{"formula": "B3Hf2", "sg": "Cmcm, orthorhombic", "xc": "DFT-r2SCAN", "DOS near E_F (about ±0.4 eV) [states/eV per atom]": 0.278}
{"formula": "Ga3Y4Zn", "sg": "Pmm2, orthorhombic", "case": "neutral vacancy on the Zn sublattice, 32 atoms/cell", "xc": "DFT-r2SCAN", "DOS near E_F (about ±0.4 eV) [states/eV per atom]": 0.858}
{"formula": "Mn2FeWO6", "sg": "R3", "case": "neutral Cu interstitial, 40-atom cell", "xc": "DFT-r2SCAN", "DOS near E_F (about ±0.4 eV) [states/eV per atom]": 0.217, "spin polarization ratio near the Fermi energy [%]": -90.35, "net spin magnetisation per cell [μ_B]": 15, "largest on-site spin moment [μ_B]": 4.198}
{"formula": "MoNbRhTa", "sg": "F-43m, cubic", "case": "neutral vacancy on the Rh sublattice, 32 atoms/cell", "xc": "DFT-r2SCAN", "DOS near E_F (about ±0.4 eV) [states/eV per atom]": 0.795}
{"formula": "Cu6Ga5Hf3", "sg": "C2/m, monoclinic", "case": "neutral vacancy on the Hf sublattice (17-fold site), 28 atoms/cell", "xc": "DFT-HSE06", "DOS near E_F (about ±0.4 eV) [states/eV per atom]": 0.343}
{"formula": "Cu15Ni4Rh", "sg": "P4/mmm, tetragonal", "xc": "rev-vdW-DF2", "DOS near E_F (about ±0.4 eV) [states/eV per atom]": 0.734}
{"formula": "Ti4MoIr3", "sg": "I4/mmm", "case": "neutral Ir-on-Mo antisite, 32-atom cell", "xc": "DFT-r2SCAN", "DOS near E_F (about ±0.4 eV) [states/eV per atom]": 0.810}
{"formula": "Nb5O8Sr", "sg": "P4/m, tetragonal", "xc": "DFT (LDA)", "DOS near E_F (about ±0.4 eV) [states/eV per atom]": 0.210}